Simulation summary

We ran r²SCAN on a vanadium substitutional on Pd in δ-Al$_3$Pd$_2$ (P$\bar{3}$m1) (on 1 of 18 sublattice sites) and found that its mean distance between the dopant and its 11 nearest neighbours is 2.705 Å and its relative change in volume per atom is 0.588 %.